First-principles data

Cu on Si's site near the interface of pseudomorphic Si0.75Ge0.25 on Si(001), 2.0 Å into the Si0.75Ge0.25 from interface 1, at a site bonded to 4 Si by TASK (remark: one site in one model; one charge is only metastable) => transition level above valence band of Si0.75Ge0.25 (+1/0) -0.18 eV, transition level above valence band of Si0.75Ge0.25 (-2/-3) 0.96 eV
the reaction Ni(tmeda)(C2H5)Cl* + H* → Ni(tmeda)Cl* + C2H6* on Al-terminated Ni2Al3(10-11), tmeda: tetramethylethylenediamine by harmonic transition-state theory on r2SCAN+rVV10//rev-vdW-DF2 (remark: the same calculation in rev-vdW-DF2 missed its lab check on barriers) => log10 of the backward rate constant in s⁻¹ (300 °C, per site at unit coverages) -11.5
amorphous In-Ga oxide (In:Ga = 3:1), O atom (of a hydroxyl; neighbours In at 2.19 Å (which has 6 O), In at 2.26 Å (7 O), In at 2.26 Å (5 O); H at 0.977 Å; 0.98 Å from the defect) at interstitial H (charge -1; as a hydroxyl; nearest metals In at 2.4 Å, Ga at 2.6 Å, In at 2.6 Å, In at 2.7 Å and In at 2.8 Å) by LAK ΔSCF on r2SCAN geometries (remark: a learned potential made the glass; it may ionize in a larger cell; metals trap two of the electrons, and in HSE06 such forms are almost never as stable as charge +1; without the cell's charged background, about 0.2 eV higher per unit of positive charge) => core-level O 1s binding-energy shift (relative to its element's mean in the defect-free film) 0.81 eV
substitutional Cl on the O site in amorphous In-Zn-O (In:Zn = 2:1), mean over sites by DD-PBE0 + transition-state theory with r2SCAN prefactors (remark: a learned potential made the glass; not checked against measurements; only 4 of 8 sites gave a value; a lower hop is often missed; one hop doesn't show how mobile it is) => log10 of the lowest-barrier hop's rate per second (charge +1, Cl moves to another place, at 100 °C) -7.9, log10 of the lowest-barrier hop's rate per second (charge +1, Cl moves to another place, at 250 °C) -1.7, log10 of the lowest-barrier hop's rate per second (charge +1, Cl moves to another place, at 400 °C) 1.7
formerly bare c-TaN(100) after exchanging 5.2 N per nm² for O at 2 O per N, 0.77 nm² cell by r2SCAN+rVV10 (remark: a rebuilt layer, which a real surface needn't reach; the slab may be too thin; the starting surface has a lower form) => mean Bader charge (added O bonded to 2 Ta) -1.17 e, mean O-Ta bond length (added O bonded to 2 Ta) 1.935 Å
oxidative reaction of CH3C(O)OOH with the Si–H bond of Si(SiH3)(OH)2–H (a molecular model of silicon) in aqueous medium, 3 further explicit waters, etchant at 1 mol/L, multistep oxidation by PBE0-D3(BJ)/SMD//B3LYP-D4 (remark: this method missed its lab check) => Gibbs energy of the intermediate relative to the separated reactants (adduct, 25 °C) 50.3 kJ/mol, Gibbs energy of the second transition state relative to the separated reactants (H-O forms, Si-H breaks and O-O breaks, 25 °C) 78.8 kJ/mol
Ta2N (P-31m), phosphorus interstitial (P_i), most stable site, P takes a site of N and pushes that atom out, P next to 6 Ta, host N displaced off the lattice sites, P taken from PH3 with release of H2 by PBEsol on rescaled r2SCAN geometries (remark: not checked against measurements; the lowest interstitial has a host atom off its site, which may take a high barrier to reach; in the undisturbed crystal it would dissolve less, bind to vacancies more strongly and perhaps move faster) => solution energy (without zero-point energy) 2.20 eV, solution energy (with zero-point energy from r2SCAN) 2.06 eV
In-Zn-O in the amorphous phase (In:Zn at. ratio 5:1), metal atom (of those within 4 Å) whose 1s level changes most at an O vacancy (charge +2) by HSE06 ΔSCF on r2SCAN geometries (remark: not checked against measurements; a learned potential made the glass; without the cell's charged background, about 0.2 eV higher per unit of positive charge; some sites aren't minima in HSE06; some sites include a lasting rearrangement of the glass) => core-level In 3d binding-energy shift (relative to its element's mean in the defect-free film, mean over 28 sites where that is In) 0.36 eV, core-level In 3d binding-energy shift (relative to its element's mean in the defect-free film, lowest of 28 sites where that is In) -0.12 eV, core-level In 3d binding-energy shift (relative to its element's mean in the defect-free film, highest of 28 sites where that is In) 0.90 eV, core-level In 3d binding-energy shift (relative to its element's mean in the defect-free film, mean over the 6 sites where it's bonded to 4 O) 0.66 eV, core-level In 3d binding-energy shift (relative to its element's mean in the defect-free film, mean over the 18 sites where it's bonded to 5 O) 0.31 eV, core-level In 3d binding-energy shift (relative to its element's mean in the defect-free film, mean over the 4 sites where it's bonded to 6 O) 0.12 eV
α-Ti (P63/mmc), Pt migration by the vacancy mechanism, path: the lowest for long-range travel within one plane, on Ti's site, paired with a vacancy of Ti by RPBE (remark: a rival form or path lies close; the same calculation in PBEsol missed its lab check) => migration volume (positive if pressure raises the barrier) 2.0 Å³, slope of the migration barrier with tensile biaxial strain in the (001) plane -28 meV/%, slope of the migration barrier with tensile strain under uniaxial stress along [100] (minimum over orientations) -34 meV/%, slope of the migration barrier with tensile strain under uniaxial stress along [100] (maximum over orientations) 43 meV/%
NbP (I41md), freestanding (112) thin film (t = 0.66 nm), 6 atomic layers, unlike faces with the top one Nb-terminated, with 3.4 F atoms/nm² adsorbed in an ordered layer on the top face, 300 K, current along [11-1] by PBEsol + non-self-consistent spin-orbit coupling on rescaled r2SCAN geometries (remark: not checked against measurements; functionals differ widely on its moments) => ballistic conductance per width 2.41 G₀/nm, ballistic conductance per cross-sectional area 0.286 ×10¹⁵ S/m², ratio to the bulk's ballistic conductance per area 8.12, ratio to the bulk's conductivity (at the same constant relaxation time) 4.84, ratio to the clean film's ballistic conductance (along the same crystal direction) 0.769
monoclinic ZrO2, nitrogen–nitrogen defect pair (NO–NO), charge +3, spin 1/2, on the O site with 3 Zr at a mean 2.09 Å and the O site with 3 Zr at a mean 2.09 Å, about C1 symmetry, nucleus: O with 4 Zr at 2.05 to 2.34 Å, 3.64 Å from the atom with the most spin by hybrid DFT (HSE06) => net p spin on the atom (in its PAW sphere) 0.008 electrons
the aqueous reaction HOOCCOOH + Mo(O)2(OH)(OMo(O)2(OH)) → Mo(O)2(OH)(OC(O)(C(O)(OH))) + Mo(O)2(OH)2, undissociated molecules at 1 mol/L in pure water, no explicit solvent by PBE0-D3(BJ)/SMD//B3LYP-D4 (remark: checked against only a few measurements) => Gibbs energy of reaction at 25 °C 31.4 kJ/mol
OH-terminated α-cristobalite SiO2(101) with 4.9 single Si-OH groups per nm², band of the Si-O stretch of OH bonded to Hf and Si (one mode per cell) at the reacting site before the step O-HfCl3* + NH3 → O-HfCl2(NH2)* + HCl (earlier: HfCl4 binds at O-H and loses Cl as HCl), 1.6 nm² cell by rev-vdW-DF2 (remark: not checked against measurements; less sure, as it couples to atoms that were held) => infrared intensity (per cell, field normal to the surface) 40 km/mol
reaction Hf(cyclo[CCHCHCHCH])Cp(NH)* → Hf(cyclo[CCHCHCHCH])(NH)* + (Cp)* on Hf/N-terminated HfN(100) by harmonic transition-state theory on optB88-vdW//rev-vdW-DF2 (remark: the same calculation in rev-vdW-DF2 missed its lab check on barriers) => log10 of the forward rate constant in s⁻¹ (200 °C) 3.5, log10 of the forward rate constant in s⁻¹ (300 °C) 5.1, log10 of the forward rate constant in s⁻¹ (400 °C) 6.2, log10 of the backward rate constant in s⁻¹ (300 °C, per site at unit coverages) 9.3
WF6/fluorinated MgO(111), 13.1 nm⁻² bridging F, coverage 1.09 per nm², intact by r2SCAN+rVV10 (remark: not checked against measurements) => adsorption energy (negative if bound) -0.29 eV
surface reaction CH3C(CH)O_ads → CH3C(C)O_ads + H_ads on single-crystal Pt(111) by harmonic transition-state theory on optB88-vdW//rev-vdW-DF2 (remark: the same calculation in rev-vdW-DF2 missed its lab check on barriers) => log10 of the forward rate constant in s⁻¹ (200 °C) 6.6, log10 of the forward rate constant in s⁻¹ (300 °C) 7.9, log10 of the forward rate constant in s⁻¹ (400 °C) 8.9, log10 of the backward rate constant in s⁻¹ (300 °C, per site at unit coverages) 4.9
Al2O3/In0.5Ga0.5As(110) stack, As atom (bonded to 1 Si at 2.34 Å, 1 Ga at 2.53 Å and 1 In at 2.72 Å; bonded to the added Si; 0.6 Å into the In0.5Ga0.5As from the interface) at a Ga dangling bond (backed by three As) with Si in place of the Ga (charge +2; 1.4 Å into the In0.5Ga0.5As from the interface) in a stack by hybrid DFT (HSE06) (remark: one small model of the interface; the alloy is an ordered stand-in) => intrinsic-atomic-orbital (IAO) charge of As (ground state) -0.20 e
diffusion of Si toward the bulk at the Al-terminated θ-CuAl2(001) surface, 1.4 Si atoms/nm², from its most stable site on the surface to that 2.15 to 5 Å deep by r2SCAN+rVV10 + harmonic transition-state theory on rescaled rev-vdW-DF2 geometries and vibrations (remark: not checked against measurements; rough, as the saddle is mainly a motion of other atoms; the saddle leads to a state with a displaced host atom) => log10 of the rate constant in s⁻¹ (200 °C) -11.1, log10 of the rate constant in s⁻¹ (300 °C) -7.0, log10 of the rate constant in s⁻¹ (400 °C) -4.1
HfZrO4 (Pc), nitrogen–lanthanum defect pair (NO–LaZr), polar orthorhombic phase, Hf and Zr in alternate (001) planes, charge +1, spin 1/2, on the O site with 2 Hf and 2 Zr at a mean 2.19 Å, about C1 symmetry, nucleus: Zr with 6 O at 1.97 to 2.25 Å and 1 N at 2.17 Å, 2.17 Å from the atom with the most spin by r2SCAN on HSE06 geometries (remark: the sign means little, as η is near 1) => quadrupole coupling eQVzz/h of ⁹¹Zr 39.0 MHz
Ge(100)-(2×1), with one SH and one H on each dimer, and every SH on the same side of the row, band of the antisymmetric C-H stretch of CH3 bonded to N (the higher in wavenumber of 2 such; 3 modes per cell) at the reacting site after the step S-H* + Hf(NMe2)4 → S-Hf(NMe2)3* + HNMe2, 1.3 nm² cell by DFT (PBEsol) (remark: not checked against measurements; the product may have lower forms) => infrared intensity (per cell, field normal to the surface) 2.0 km/mol
AlN (P63mc), magnesium on the aluminum site at the undissociated basal-plane screw dislocation, Burgers vector 1/3⟨11-20⟩, line along ⟨11-20⟩, core structure: shuffle set, in the middle of a six-membered ring, one defect per 12.4 Å of line by HSE06 on r2SCAN geometries (remark: the same calculation in r2SCAN missed its lab check in Si) => binding energy to the dislocation (positive if they attract, charge -1) 0.91 eV, binding energy to the dislocation (positive if they attract, charge 0) 1.46 eV
V on Cu's site in amorphous Cu50Ta50, mean over sites by RPBE on r2SCAN geometries (remark: not checked against measurements; a learned potential made the glass; only 2 sites gave a value) => substitution energy (against bulk V and bulk Cu) 0.19 eV
In-Zn-O in the amorphous phase (In:Zn at. ratio 1:5), O atom (neighbours Zn at 1.94 Å (which has 5 O), Zn at 1.98 Å (5 O), Zn at 2.01 Å (4 O), In at 2.26 Å (6 O)), defect-free, quenched sample 2, 1 eV broadening, energy scale calibrated to ZnO's measured peak by r2SCAN with a full core hole (remark: such values missed their lab check; a learned potential made the glass) => onset of the O K-edge absorption (where the cross-section reaches 0.25 Mb) 531.89 eV, centroid of the O K-edge absorption (over 528 to 548 eV) 538.45 eV, peak energy of the O K-edge absorption (1st of 2 peaks) 534.2 eV, peak energy of the O K-edge absorption (2nd of 2 peaks) 537.5 eV
a-InGaZnO (In:Ga:Zn = 1:1:4), Zn atom (neighbours O at 1.95, 1.96 and 1.98 Å; nearest metal Zn at 2.72 Å; 1.78 Å from the defect) with the most spin in its sphere at an O vacancy (charge +1; the missing O was bonded to 4 Zn; nearest metals Zn at 1.8 Å, Zn at 2.1 Å, Zn at 3.1 Å, Zn at 3.2 Å and In at 3.4 Å) by HSE06 on r2SCAN geometries (remark: a learned potential made the glass; it may ionize in a larger cell; this form is never the stable one in HSE06) => net s spin on the atom (in its PAW sphere) 0.067 electrons, net p spin on the atom (in its PAW sphere) 0.053 electrons, net d spin on the atom (in its PAW sphere) 0.006 electrons
a-InGaZnO (In:Ga:Zn = 4:1:1), O atom (bonded to 1 In and 2 Zn; 2.96 Å from the defect) at an O vacancy holding one H (charge -1; as H on metal; the missing O was bonded to 3 In and 1 Zn; nearest metals In at 1.9 Å, Zn at 2.2 Å, In at 2.3 Å, In at 2.5 Å and Ga at 3.2 Å) by LAK on r2SCAN geometries (remark: such values missed their lab check; a learned potential made the glass; it may ionize in a larger cell; metals trap two of the electrons, and in HSE06 such forms are almost never as stable as charge +1) => quadrupole coupling C_Q of ¹⁷O 4.14 MHz
4H-SiC, silicon–magnesium defect pair (SiC–MgSi), 4H polytype, charge +3, spin 1/2, on the quasi-cubic site of C and the quasi-cubic site of Si, about Cs symmetry, nucleus: Si with 4 C at 1.86 to 1.89 Å, 2.86 Å from the atom with the most spin, mean of 3 alike by hybrid DFT (HSE06) (remark: the isotropic part lacks core polarization) => principal ²⁹Si hyperfine value (smallest in size) -18.7 MHz, principal ²⁹Si hyperfine value (middle in size) -19.4 MHz, principal ²⁹Si hyperfine value (largest in size) -25.1 MHz
Ga-Zn-O in the amorphous phase (Ga:Zn at. ratio 5:1), O atom (bonded to 3 Ga at 1.83 to 1.92 Å) (the 2nd highest in coupling of 3 such), defect-free, quenched sample 6 by LAK on r2SCAN geometries (remark: such values missed their lab check; a learned potential made the glass) => quadrupole coupling C_Q of ¹⁷O 5.06 MHz
a-InGaZnO (In:Ga:Zn = 1:3:6), O atom (bonded to 1 Ga and 3 Zn; 3.90 Å from the defect) at an O vacancy (charge 0; the missing O was bonded to 1 Ga and 3 Zn; nearest metals Ga at 1.4 Å, Zn at 1.7 Å, Zn at 1.8 Å, Zn at 2.5 Å and Zn at 3.5 Å) by HSE06 on r2SCAN geometries (remark: such values missed their lab check; a learned potential made the glass; the sign means little, as η is near 1) => quadrupole coupling C_Q of ¹⁷O -2.89 MHz
initially bare Al(110), then modified (added Cl: 13.3 per nm²), recoil ejection of AlCl from the surface, kick along the outward normal to the group fragment of 1 Al and 1 Cl as a whole with ligands that it shared with its neighbours, which has 6 Al-Al and 1 Cl-Al bonds to the surface and whose Al lies 5.69 Å below the highest atom, 0.90 nm² cell at 0 K by RPBE on r2SCAN geometries (remark: the same calculation in r2SCAN missed its lab check on differences between elements' cohesive energies) => frozen-atom removal energy (to take neutral fragment of 1 Al and 1 Cl far away with every atom frozen) 3.04 eV
combined attack of HF and H3O⁺ on a Si(GeH3)2(OH)-GeH3 cluster representing SiGe with Si–Ge bond rupture in aqueous medium, 3 further explicit waters, etchant at 1 mol/L, its parts already together, an alternative to the lowest path found, associative path by ωB97M-V/SMD//B3LYP-D4 (remark: this method missed its lab check; ωB97M-V's barriers for Ge and SiGe are far above those from measured etch rates) => Gibbs energy barrier at 25 °C (largest rise from the reactants or any minimum reached first) 102.7 kJ/mol
short-circuited TiN(111)/Hf0.5Zr0.5O2(001)/TiN(111) capacitor with a polar Pca2_1 film and Ti-terminated electrodes, 8 cation planes thick, ordered alloy, rock-salt TiN strained to fit the film, abrupt single-domain model, polarization counted from cubic fluorite, with Hf in place of all the outermost cations at its top interface, at the bottom electrode by spin-polarized r2SCAN+rVV10 on geometries relaxed without spin (remark: the same calculation in r2SCAN+rVV10 missed its lab check; includes any change in the interface's bonding) => change in the electron barrier on polarization switching (pointing away from the electrode minus toward it) 0.50 eV
bare Mo(110) surface, surface Mo atom (bonded to H and 10 Mo, and to C and Pt of the adsorbate; 0.1 Å above the adsorbate-free surface's top heavy atom; one of 2 alike) beside intact adsorbed Pt(MeCp)Me3, coverage 0.89 per nm² by r2SCAN ΔSCF on r2SCAN+rVV10 geometries (remark: its lab check passed, but had no case like this; partly dissociated, with a bond stretched by over 18%) => core-level Mo 3d5/2 binding energy (from the Fermi level, calibrated to one measured line) 227.88 eV, core-level Mo 3d5/2 binding-energy shift (relative to the substrate's own line) -0.02 eV, initial-state part of the Mo 3d5/2 shift (relative to the substrate's own line) 0.10 eV, final-state (screening) part of the Mo 3d5/2 shift (relative to the substrate's own line) -0.12 eV